NaCl (sodium chloride) (#71), at a (110) biaxial strain of +0.75% by PBE0@PBE → calculated widest gap near the Fermi level 7.189 eV, calculated gap between filled and empty levels 7.189 eV; vs measured: unstrained NaCl (NaCl structure, Fm-3m): band gap = 8.6 eV
AgCu₇ (110) surface (#123), 7.4 Å thick film by LDA (remark: doubtful: it includes the strain energy of another functional's geometry) → surface energy 2.1 J/m²
HgBr₂ (mercuric bromide) (#164), isolated sheet, 4L by PET-OMat-S+D3(BJ) (machine-learned potential) → cleavage energy 0.2 J/m²
Au₃Ag₆In₂ (#12) by PBEsol → formation energy -0.1 eV per atom
C15 ScIr₂ (#227), neutral iridium on the scandium site, 24-site supercell, μ_Ir at the Ir-rich limit by SevenNet-0 (machine-learned potential) → formation energy 1.0 eV
orthorhombic silver aluminate, ruthenium at the silver position, 1/8 substitution by HSE06 → calculated gap between filled and empty levels 0.164 eV, largest spin moment on one atom 2.554 μB
ordered Mg₀.₅Hg₀.₅S (#122), neutral vacancy on the magnesium sublattice, calculated in a cell of 40 atoms by r2SCAN+D3(BJ) → net spin moment of the cell 1.914 μB, largest spin moment on one atom 0.222 μB
K₂NaYCl₆ (#148) by HSE06 → calculated band gap 6.7 eV